Q: What does r2SCAN meta-GGA give for the rhombohedral Cd2HgO3(10-10) surface [R-3m] (3.9 Å thin film)?
A: The average nearest-neighbor distance is 2.072 Å, the extent of the slab's atomic coordinates along the surface normal is 4.950 Å and the closest atom–atom distance is 1.939 Å.

Q: What does r2SCAN meta-GGA give for the rhombohedral NaCd4As3(11-20) surface [R-3m] (6.7 Å thin film)?
A: The average nearest-neighbor distance is 2.711 Å, the extent of the slab's atomic coordinates along the surface normal is 5.000 Å and the closest atom–atom distance is 2.589 Å.

Q: What does HSE06 hybrid DFT give for the orthorhombic Ga3NPAs(100) surface [Imm2] (5.5 Å thin film)?
A: The average nearest-neighbor distance is 2.164 Å, the extent of the slab's atomic coordinates along the surface normal is 4.527 Å and the closest atom–atom distance is 1.941 Å.

Q: What does HSE06 hybrid DFT give for the monoclinic InAl3As3Sb(010) surface [Cm] (6.3 Å thin film)?
A: The average nearest-neighbor distance is 2.491 Å, the extent of the slab's atomic coordinates along the surface normal is 4.855 Å and the closest atom–atom distance is 2.418 Å.